First-principles data

crystal	symmetry	system	theory	remark	solution energy (Ti-rich, Sn from bulk Sn) [eV]	solution energy (C-rich, Sn from bulk Sn) [eV]
TiC	Fm-3m	Sn on C's site, rich limits set by the pure elements or spontaneous vacancies, ignoring other compounds	RPBE on r²SCAN geometries	not checked against measurements	5.95	6.45